Simulation summary

Br19Cs18 (P2/m) by r2SCAN+rVV10 → energy of formation -2.0 eV/atom
N18Na2Ti15 (P-31m) by r²SCAN → energy of formation -1.7 eV/atom
Ba3Cu2Ge2 (Immm) by r2SCAN+rVV10 → energy of formation -0.4 eV/atom
ZnGeN2 (P-4m2) by HSE06 → energy of formation -0.2 eV/atom
La2O12Rb3V3 (C2/c) by r²SCAN → energy of formation -2.9 eV/atom
Li31MnO8Cl16 (P4mm) by r²SCAN → energy of formation -1.9 eV/atom
InTaN2 (Pbca) by r²SCAN → energy of formation -0.6 eV/atom
Si3O3N2 (Cmc21) by r²SCAN → energy of formation -2.3 eV/atom
Au3LaO6 (P21/m) by r²SCAN → energy of formation -1.2 eV/atom
Ca7CsFO31W8 (P1) by r2SCANh → energy of formation -2.8 eV/atom
Co5Ni18O24 (P-3m1) by r2SCAN+U → energy of formation -1.2 eV/atom
RuSiV (Pnma) by r²SCAN → energy of formation -0.6 eV/atom